Compound & System & Theory & Remark & Reaction energy (from the separated reactants to the adsorbed products) [eV] & Reaction energy (from the separated reactants to the separated products) [eV] & Reaction energy (from the separated reactants to the separated products, with the surface annealed) [eV] & Desorption energy of the gaseous product [eV] \\
\hline
clean Cu(111) & reaction C12H28NSi* + H2O → SiMe2(nOct)(NMe2) + OH* at a full inhibitor layer of (dimethylamino)dimethyl(octyl)silane (bound by SiMe2(nOct)(NMe2) → SiC12H28N* + ½ H2; 1.3 per nm²), in-plane cell area 1.48 nm² & r2SCAN+rVV10 & this method missed its lab check on layers' densities and losses & -0.69 & 1.01 & 0.88 & 1.70 \\